First-principles data

[r²SCAN+rVV10] amorphous hydrogenated silicon carbide (a-SiC:H) containing 42 at.% hydrogen (Si40C44H60 model), reaction Si-Si + HCl → Si-Cl + H-Si of one molecule with one Si-Si bond, at one 2.49 Å bond picked for a low product, with the attacked Si bonded to 1 H, 2 C and 1 Si, and the leaving Si to 3 C and 1 Si at angles of 98°, 107° and 135° to the bond, with the molecule beside it, before it reacts (remark: the glass is a bond-switching model): distance from the attacked Si to the leaving Si = 2.48 Å, distance from the attacked Si to the molecule's Cl = 5.32 Å, distance from the molecule's Cl to the transferred H = 1.32 Å, distance from the leaving Si to the transferred H = 5.47 Å